DFT results

NbS8SnTa2 (#25) was studied in LDA (remark: doubtful: it includes the strain energy of another functional's geometry), where its formation energy equals -0.89 eV per atom.
Within GGA-PBEsol, Rh3YZr2 (#123) is found to have a frequency of the lowest Γ-point optical mode (negative values denote imaginary frequencies) of 61.38 1/cm.
Fe4GeSi3Y2 (#38) (biaxially strained by -1.2% in the (001) plane) was studied in PET-OMat-S (machine-learned potential), where its frequency of the lowest Γ-point optical mode (negative values denote imaginary frequencies) equals 102.7 1/cm.
AlBa2O6V (#225) was studied in HSE, where its theoretical energy band gap equals 2.69 eV.
HfO4Sn (#141) was studied in r²SCANh, where its theoretical energy band gap equals 3.96 eV.
Within GGA-PBEsol, Cu2O2ScSe2Y (#99) (remark: without LO-TO splitting) is found to have a highest Γ-point phonon frequency of 537 1/cm.
Within HSE, Ac3LuO6 (#8) is found to have a theoretical energy band gap of 4.73 eV.
Mg6NbV2Pb3 (C2/m) (on the lattice of Mg6Ti2NbPb3) was studied in PBEsol+DMFT, where its theoretical energy band gap equals 0.00 eV.